DFT results

| compound | space group | functional | ν (Hill average) | polycrystalline longitudinal sound velocity [km s⁻¹] | isotropic aggregate V_S [km s⁻¹] | Debye characteristic temperature from elastic data [K] |
|---|---|---|---|---|---|---|
| cubic CsPbF₃ | Pm3̄m | PBEsol | 0.327 | 3.385 | 1.715 | 203.6 |